First-principles data

C2Ta2V (space group #166) was studied in PW91, where its density of states at the Fermi level equals 0.338 states/eV per atom.
Within DFT (LDA), La2I3Br3 (space group P-6) (-3% biaxial strain in the (11-20) plane) is found to have a theoretical smallest direct gap of 2.407 eV.
B2 AlNi was studied in DFT-r2SCAN, where its density of states within about 0.2 eV of the Fermi level equals 0.406 states/eV per atom and its mean Fermi velocity equals 7.100 10⁵ m/s.
CoNiSi4 (space group I41/amd) was studied in PW91, where its theoretical band gap equals 0.0 eV.